PBEsol on HSE06 geometries gives a Si-on-Ga substitution neighboring a missing Ga atom in alpha-GaN (charge 0, spin 1, about C1 symmetry, nucleus: N with 3 Ga at 1.92 to 1.93 Å, with the most spin) (remark: the ground state is unsure) an isotropic ¹⁴N hyperfine coupling a of 11.9 MHz, an axial ¹⁴N hyperfine coupling b (A∥ = a + 2b) of 14.8 MHz, a quadrupole coupling eQVzz/h of ¹⁴N of 2.55 MHz and a net spin on the atom (in its Voronoi cell) of 0.658 electrons.
ωB97M-V/SMD//B3LYP-D4 predicts that the Si wet-etch reaction in which two HF molecules cleave the Si-Si bond of the model cluster SiH(SiH₃)₂-SiH₃ in water (with 3 extra water molecules treated explicitly, 1 mol L⁻¹ preassembled etchant, via an associative pathway) (remark: this method missed its lab check) has an electronic energy of the reactant complex relative to the separated reactants of -21.9 kJ/mol, an electronic energy of the first transition state relative to the separated reactants (Si-F forms and 2 H transfers) of 67.5 kJ/mol, an electronic energy of the intermediate relative to the separated reactants (adduct) of 51.1 kJ/mol, an electronic energy of the second transition state relative to the separated reactants (Si-Si breaks and H transfer) of 84.1 kJ/mol and an electronic energy of the product complex relative to the separated reactants of -85.0 kJ/mol.
a collision-limit estimate on ωB97M-V//PBE0-D3(BJ) gives the gas-phase reaction Sc(OAc)3 → Sc(OAc)2 + OAc (remark: not checked against measurements) a log10 of an upper bound on the high-pressure rate constant in s⁻¹ (200 °C) of -41.6, a log10 of an upper bound on the high-pressure rate constant in s⁻¹ (300 °C) of -30.8 and a log10 of an upper bound on the high-pressure rate constant in s⁻¹ (400 °C) of -23.2.
r²SCAN+rVV10 on r²SCAN geometries predicts that an extra Cu atom in amorphous InGaZnO4 (mean over cells' lowest sites) (remark: not checked against measurements; a learned potential made the glass) has a transition level above valence band (+2/+1) of 1.07 eV.
RPA@PBEsol//r²SCAN+rVV10 gives AlMe2Cl adsorbed on Si(100)-(2×1), with one OH and one H on each dimer, and every OH on the same side of the row (coverage 0.85 per nm², intact) (remark: not checked against measurements; counts from the monomer, though the vapour can be largely dimers) an adsorption energy (negative if bound) of -1.42 eV.
LAK on r²SCAN geometries predicts that an O atom (bonded to 1 In and 2 Ga; 3.91 Å from the defect) at interstitial H (charge +1; as a hydroxyl; nearest metals Zn at 2.2 Å, Zn at 2.4 Å, Ga at 2.4 Å, Zn at 2.5 Å and Zn at 2.5 Å) in amorphous In-Ga-Zn-O (In:Ga:Zn = 1:3:2) (remark: such values missed their lab check; a learned potential made the glass) has a quadrupole coupling C_Q of ¹⁷O of 4.85 MHz.
RPBE//rev-vdW-DF2 predicts that the surface reaction SiClCH₂CHCH₂_ads → CH₂CHCH₂_ads + SiCl_ads on CoSi₂(111), Si termination has an activation barrier from the adsorbed reactant of 0.90 eV.
DFT-r2SCAN gives a P-on-N substitution in β-Si₃N₄ (N(6h) site, q = 0, P relaxed off-center) a displacement of P from the lattice site of 0.75 Å.
DFT-r2SCAN gives an O atom (bonded to 2 In and 2 Zn; 2.54 Å from the defect) at interstitial H (charge +1; as a hydroxyl; nearest metals Zn at 2.5 Å, Zn at 2.5 Å, In at 2.6 Å, Zn at 2.7 Å and Ga at 3.1 Å) in amorphous InGaZnO₄ (a-InGaZnO₄) (remark: not checked against measurements; a learned potential made the glass; includes a lasting rearrangement of the glass; without the cell's charged background, about 0.2 eV higher per unit of positive charge; with the core hole its sign may differ) an initial-state O 1s binding-energy shift (relative to its element's mean in the defect-free film) of 0.21 eV and an initial-state O 1s binding-energy shift (relative to the same atom without the defect) of -0.28 eV.
r²SCAN+rVV10 predicts that wurtzite GaN alloyed with B at 8.33% of the cation sites ((0001) film, equibiaxial strain -1%, one SQS realization, cell contents Ga₄₄B₄N₄₈) (remark: not checked against measurements) has an electromechanical coupling kt² of 0.4 %.
DFT-r2SCAN predicts that an Cu vacancy in the (311) surface of fcc Cu (supercell enlarged to 165 sites, unreconstructed) (remark: this method missed its lab check on pure metals' adatoms) has a migration barrier (along [0-11]) of 0.57 eV and a migration barrier (across [0-11]) of 0.90 eV.
DFT-r2SCAN gives an O atom (bonded to 2 In and 2 Ga; 3.64 Å from the defect) at an O vacancy (charge +2; the missing O was bonded to 3 In and 1 Zn; nearest metals In at 2.4 Å, In at 2.4 Å, In at 2.5 Å, Zn at 2.5 Å and Zn at 3.2 Å) in amorphous In-Ga-Zn-O (In:Ga:Zn = 4:1:1) (remark: not checked against measurements; a learned potential made the glass; without the cell's charged background, about 0.2 eV higher per unit of positive charge; with the core hole its sign may differ) an initial-state O 1s binding-energy shift (relative to its element's mean in the defect-free film) of 0.75 eV and an initial-state O 1s binding-energy shift (relative to the same atom without the defect) of 0.23 eV.
r²SCAN on r²SCAN+rVV10 geometries predicts that a surface Ru atom (bonded to H and 9 Ru; level with the adsorbate-free surface's top heavy atom; one of 2 alike) beside reacted trisilylamine (split into H6NSi3 (on Ru) and 3 × H (on Ru)) on bare Ru(0001) (coverage 0.99 per nm²) (remark: other products may be lower) has a Bader charge of Ru (ground state) of 0.04 e and a Bader charge of Ru (with the core hole, counting its charge) of -0.25 e.
r²SCAN+rVV10 gives CO adsorbed on bare rutile TiO2(110) (coverage 0.87 per nm², intact) a net Bader charge on the adsorbate of 0.03 e and a vacuum level shift on adsorption of -0.27 eV.
ωB97M-V//ωB97X-D3(BJ) predicts that the dissociation of GeHFCl₂ into GeFCl₂ and H in the gas phase (remark: not checked against measurements) has a bond dissociation energy at 0 K of 3.37 eV.
r²SCAN+rVV10 gives the reaction Mo(cht)(CO)3 → C10H7MoO3* + H* (by C-H scission; Mo(cht)(CO)3 = tricarbonyl(cycloheptatriene)molybdenum) at a full inhibitor layer of aniline (bound by aniline → C6H6N* + ½ H2; 2.0 per nm²), less one molecule per cell, on bare W(110) slab (1.48 nm² periodic slab model) a Bader charge of the reacting W atom at the transition state of 0.24 e, a Bader charge of the reacting C atom at the transition state of -0.40 e and a Bader charge of the reacting H atom at the transition state of -0.15 e.
r²SCAN+rVV10 predicts that wurtzite AlN with Ga on 12.5% of the cation sites and Gd on 12.5% of the cation sites (stress-free, one quasi-random Al36Ga6Gd6N48 cell) (remark: the same calculation in HSE06 missed its lab check; 4f levels left out) has a computed band gap (counting any defect levels) of 3.5 eV.
RPBE//rev-vdW-DF2 predicts that the reaction SiClF3* → SiClF2* + F* on Co/Si-terminated CoSi(100) (remark: only an estimate, as no saddle converged; the reactant is unbound in this method, so this means little) has an activation barrier from the adsorbed reactant of 0.88 eV.
DFT-r2SCAN gives boron interstitial impurity at the (011) twin interface in MnP-type NiSi (interstitial site of lowest energy, 1 impurity atom per 0.66 nm²) (remark: not checked against measurements) a segregation energy from an interstitial site in bulk NiSi (negative if bound) of -0.50 eV.
DFT-r2SCAN gives an As-on-O substitution in m-ZrO₂ (charge -1, on the O site with 3 Zr at 2.05 to 2.16 Å, atom: Zr with 6 O at 2.07 to 2.35 Å and 1 As at 2.47 Å, 2.5 Å from the defect) a Bader charge of Zr (ground state) of 2.42 e and a change in the Bader charge of Zr (from the perfect crystal) of -0.24 e.
scalar-relativistic r²SCAN gives the isolated neutral Ne–Co diatomic system (lowest electronic state found, classical scattering, repulsive part of the potential, Ne projectile on a stationary Co target, lab-frame energy) (remark: not checked against measurements) a nuclear stopping cross section (at 134 eV) of 128 eV Å², a nuclear stopping cross section (at 403 eV) of 215 eV Å², a nuclear stopping cross section (at 1342 eV) of 341 eV Å² and a nuclear stopping cross section (at 4027 eV) of 472 eV Å².
r²SCAN-D4//ωB97X-D3(BJ) predicts that the gas-phase dissociative ionization e⁻ + SbH2Et → SbHEt⁺ + H + 2 e⁻ (remark: not checked against measurements) has a thermochemical threshold energy at 0 K of 10.51 eV.
RPBE ΔSCF on r²SCAN+rVV10 geometries predicts that a Cl atom (bonded to Nb) of intact adsorbed NbCl5 on pristine RuAl (110) facet (1.00 nm⁻² coverage) (remark: not checked against measurements; at best metastable, as a reacted form is lower; a charge-transfer final state, so the main line may lie higher) has a core-level Cl 2p3/2 binding-energy shift (relative to Cl bonded to Nb in gaseous NbCl5, 2.27 Å from its heavy neighbour, after adding the adsorbate-free surface's work function) of -4.04 eV.
LC-ωPBE-D3(BJ)/SMD//B3LYP-D4 gives the conversion of SiF(OSiH₃)₃ and H₂O₂ to SiF(OOH)(OSiH₃)₂ and SiH₃(OH) in an aqueous medium (non-ionized species at 1 mol·L⁻¹ in pure water, solvent not modeled explicitly) (remark: checked against only a few measurements) a Gibbs energy of reaction at 25 °C of 40.5 kJ/mol.
r²SCAN+rVV10//rev-vdW-DF2 gives CH₃CHCHC* on Al/Ni-terminated NiAl(110) (remark: the same calculation in rev-vdW-DF2 missed its lab check) a formation energy (against CH4(g) and H2(g)) of 4.65 eV.
DFT-r2SCAN predicts that a Ga atom (bonded to 5 O; to 4 O without the defect; 2.48 Å from the defect) at interstitial H (charge -1; as a hydroxyl; nearest metals Ga at 2.0 Å, Ga at 2.5 Å, Ga at 2.5 Å, Ga at 3.1 Å and Ga at 3.7 Å) in amorphous Ga₂O₃ (a-Ga₂O₃) (remark: not checked against measurements; a learned potential made the glass; metals trap two of the electrons, and in HSE06 such forms are almost never as stable as charge +1; without the cell's charged background, about 0.2 eV higher per unit of positive charge; with the core hole its sign may differ) has an initial-state Ga 1s binding-energy shift (relative to its element's mean in the defect-free film) of 0.11 eV and an initial-state Ga 1s binding-energy shift (relative to the same atom without the defect) of 0.12 eV.
r²SCAN with a full core hole gives a hydroxyl's O at interstitial H (charge +1) in amorphous In-Ga-Zn oxide (In:Ga:Zn = 1:1:4) (remark: such values missed their lab check; a learned potential made the glass; some sites include a lasting rearrangement of the glass) an onset of the O K-edge absorption (where the cross-section reaches 0.25 Mb, with 1 eV broadening, calibrated to ZnO's measured peak, mean over the 3 sites where it's bonded to 3 Zn) of 533.70 eV, a centroid of the O K-edge absorption (over 528 to 548 eV, with 1 eV broadening, calibrated to ZnO's measured peak, mean over 15 sites) of 539.48 eV, a centroid of the O K-edge absorption (over 528 to 548 eV, with 1 eV broadening, calibrated to ZnO's measured peak, lowest of 15 sites) of 539.23 eV, a centroid of the O K-edge absorption (over 528 to 548 eV, with 1 eV broadening, calibrated to ZnO's measured peak, highest of 15 sites) of 539.84 eV, a scatter (1σ) of the centroid of the O K-edge absorption (over 15 sites) of 0.19 eV and a centroid of the O K-edge absorption (over 528 to 548 eV, with 1 eV broadening, calibrated to ZnO's measured peak, mean over the 3 sites where it's bonded to 1 Ga and 2 Zn) of 539.64 eV.
RPBE//r²SCAN+rVV10 gives α-quartz SiO₂(0001) with initially 9.7 Q2 silanols (OH groups) per nm², after 5.6 HCl per nm² have adsorbed (in-plane supercell area: 1.44 nm2) a shift of the vacuum level from the unmodified surface (against the potential deep in the slab) of 0.50 eV.
transition-state theory on r²SCAN+rVV10 predicts that the reaction Ru(tmm)(CO)3 → Ru(tmm)(CO)2* + CO (Ru(tmm)(CO)3 = tricarbonyl(trimethylenemethane)ruthenium) at a full inhibitor layer of acetylacetone (enol) (bound by Hacac + OH* → C5H7O2* + H2O; 2.8 per nm²) on wurtzite-structure (B4) CoO(0001) with 5.7 bridging OH per nm², standing in for the native oxide of cobalt (10 Pa gas pressure, 1.40 nm² cell) (remark: not checked against measurements; a higher saddle may lie on the way; with estimated vibrations) has a log10 of the prefactor of the reaction from the adsorbed state in s⁻¹ (250 °C) of 13.0 and a log10 of the rate constant of the reaction from the adsorbed state in s⁻¹ (250 °C) of -13.6.
DFT-r2SCAN gives layered hexagonal (held flat) ZnO with Mg on 66.7% of the cation sites (clamped to the wurtzite phase's (0001) plane at -1% biaxial strain, one quasi-random Mg32Zn16O48 cell) (remark: not checked against measurements) a lattice constant a of 3.230 Å and a lattice constant c of 4.569 Å.
harmonic transition-state theory on rev-vdW-DF2 predicts that the reaction CH3CHCH* → CH2CHCH* + H* on Ni-terminated δ-Ni2Si(100) (axes b < a < c) (remark: this method missed its lab check on barriers) has a log10 of the forward rate constant in s⁻¹ (200 °C) of 4.8, a log10 of the forward rate constant in s⁻¹ (300 °C) of 6.1, a log10 of the forward rate constant in s⁻¹ (400 °C) of 7.0 and a log10 of the backward rate constant in s⁻¹ (300 °C, per site at unit coverages) of 8.9.
ωB97X-D3(BJ) gives gaseous BiF3⁻ (doublet, anion of: bismuth trifluoride) a zero-point energy of 0.087 eV.